At the DFT-PBEsol level, Ni5PtCo2 (I4/mmm) shows a heat of formation of -0.01 eV per atom.
According to MACE-MPA-0 (machine-learned potential), LaEr2Tl (P4/mmm, #123) has a heat of formation of -0.18 eV per atom.
According to RPA@r²SCAN, NbMo (Pm-3m) has a heat of formation of -0.12 eV per atom.
At the PET-OMat-S (machine-learned potential) level, AgAuNi10 (C2/m, #12) shows a heat of formation of 0.11 eV per atom.
At the r²SCAN+rVV10 level, TaNbPt2Pd8 (C2/m) shows a heat of formation of -0.44 eV per atom.
At the DFT-r2SCAN level, K2Li2HfTe4 (C222, #21) shows a heat of formation of -1.18 eV per atom.
According to BEEF-vdW, La2CoGe (R3m, #160) has a heat of formation of -0.42 eV per atom.
At the MACE-MPA-0 (machine-learned potential) level, BaAg5 (F-43m, #216) shows a heat of formation of -0.13 eV per atom.
According to revTPSS, In4Ga3Sb3As4 (R3m) (remark: doubtful: it includes the strain energy of another functional's geometry) has a heat of formation of -0.10 eV per atom.
According to OFR2, Sr2PdAl2Ga (P-6m2, #187) has a heat of formation of -0.50 eV per atom.
At the DFT-HSE06 level, Mg2RuIn2Ga (C2/m, #12) shows a heat of formation of -0.14 eV per atom.
According to BEEF-vdW, Rb2CdF2Cl2 (I4/mmm) has a heat of formation of -2.25 eV per atom.
At the MACE-MPA-0 (machine-learned potential) level, LuHf3Pd4 (Cm) shows a heat of formation of -0.73 eV per atom.
At the MACE-MPA-0 (machine-learned potential) level, YGa3Al2 (P-3m1, #164) shows a heat of formation of -0.31 eV per atom.
According to DFT-HSE06, NbMnFeSn (F-43m, #216) has a heat of formation of 0.48 eV per atom.
According to DFT-PBEsol, CdMg4STe4 (Imm2) has a heat of formation of -0.81 eV per atom.